Computed values

| Formula | Space group | Method | Result |
|---|---|---|---|
| PdAuSb | I4mm | r2SCAN | Sb 5p PDOS per atom integrated over occupied states 3.3; centroid of the occupied Sb 5p PDOS (E_F = 0) -4.28 eV |
| K2NaAlSb2 | Ibam | r2SCAN+rVV10 | K 3p PDOS per atom integrated over occupied states 6.0; centre of gravity of the occupied K 3p states with respect to the top of the valence band -14.65 eV; Al 3p PDOS per atom integrated over occupied states 2.0; Sb 5s PDOS per atom integrated over occupied states 1.6; centre of gravity of the occupied Sb 5s states with respect to the top of the valence band -8.31 eV; Sb 5p PDOS per atom integrated over occupied states 4.3 |
| LaRh2SnSb | P4/nmm | r2SCAN | Sb 5p PDOS per atom integrated over occupied states 3.3; centroid of the occupied Sb 5p PDOS (E_F = 0) -3.82 eV |
| LaAg8In3 | P3m1 | r2SCAN | La 5d PDOS per atom integrated over occupied states 2.3; centroid of the occupied La 5d PDOS (E_F = 0) -2.56 eV; La 4f PDOS per atom integrated over occupied states 0.2; centroid of the occupied La 4f PDOS (E_F = 0) -2.00 eV; Ag 4d PDOS per atom integrated over occupied states 9.8; centroid of the occupied Ag 4d PDOS (E_F = 0) -4.97 eV |
| NiB | I41/amd | r2SCAN | Ni 3d PDOS per atom integrated over occupied states 8.7; centroid of the occupied Ni 3d PDOS (E_F = 0) -2.87 eV; B 2p PDOS per atom integrated over occupied states 2.7; centroid of the occupied B 2p PDOS (E_F = 0) -5.80 eV |
| CuC10N2H6I4Br2 | P-1 | r2SCAN+rVV10 | H 1s PDOS per atom integrated over occupied states 0.7; centre of gravity of the occupied H 1s states with respect to the top of the valence band -6.53 eV; I 5p PDOS per atom integrated over occupied states 4.9; centre of gravity of the occupied I 5p states with respect to the top of the valence band -1.96 eV; Br 4p PDOS per atom integrated over occupied states 5.6; centre of gravity of the occupied Br 4p states with respect to the top of the valence band -1.41 eV |
| LiTlPo | P4/nmm | r2SCAN+rVV10 | Tl 6s PDOS per atom integrated over occupied states 1.9; centre of gravity of the occupied Tl 6s states with respect to the top of the valence band -5.11 eV; Tl 6p PDOS per atom integrated over occupied states 1.2; centre of gravity of the occupied Tl 6p states with respect to the top of the valence band -2.79 eV; Po 6p PDOS per atom integrated over occupied states 4.7; centre of gravity of the occupied Po 6p states with respect to the top of the valence band -1.68 eV |
| PdAg2Ga8 | C2/m | r2SCAN | Pd 4d PDOS per atom integrated over occupied states 9.2; centroid of the occupied Pd 4d PDOS (E_F = 0) -4.32 eV; Ag 4d PDOS per atom integrated over occupied states 9.7; centroid of the occupied Ag 4d PDOS (E_F = 0) -5.58 eV; Ga 4s PDOS per atom integrated over occupied states 1.2; centroid of the occupied Ga 4s PDOS (E_F = 0) -6.27 eV |
| ZrFe4P12 | Im-3 | r2SCAN | Zr 4d PDOS per atom integrated over occupied states 2.9; centroid of the occupied Zr 4d PDOS (E_F = 0) -3.96 eV; Fe 3d PDOS per atom integrated over occupied states 7.1; centroid of the occupied Fe 3d PDOS (E_F = 0) -2.17 eV; P 3p PDOS per atom integrated over occupied states 3.4; centroid of the occupied P 3p PDOS (E_F = 0) -4.60 eV |
| Y6AgZn5 | Cmmm | r2SCAN | Y 4d PDOS per atom integrated over occupied states 2.4; centroid of the occupied Y 4d PDOS (E_F = 0) -1.77 eV; Ag 4d PDOS per atom integrated over occupied states 9.7; centroid of the occupied Ag 4d PDOS (E_F = 0) -5.30 eV; Zn 3d PDOS per atom integrated over occupied states 9.9; centroid of the occupied Zn 3d PDOS (E_F = 0) -7.21 eV |
| ilmenite-type KSbO3 | - | r2SCAN | K 3p PDOS per atom integrated over occupied states 6.0; centre of gravity of the occupied K 3p states with respect to the top of the valence band -10.90 eV; Sb 5s PDOS per atom integrated over occupied states 0.7; centre of gravity of the occupied Sb 5s states with respect to the top of the valence band -7.12 eV; Sb 5p PDOS per atom integrated over occupied states 1.1; centre of gravity of the occupied Sb 5p states with respect to the top of the valence band -3.63 eV |
| Na2CeF6 | P321 | r2SCAN | Ce 5d PDOS per atom integrated over occupied states 1.2; centre of gravity of the occupied Ce 5d states with respect to the top of the valence band -2.36 eV; Ce 4f PDOS per atom integrated over occupied states 0.7; centre of gravity of the occupied Ce 4f states with respect to the top of the valence band -1.35 eV; F 2p PDOS per atom integrated over occupied states 5.5; centre of gravity of the occupied F 2p states with respect to the top of the valence band -1.21 eV |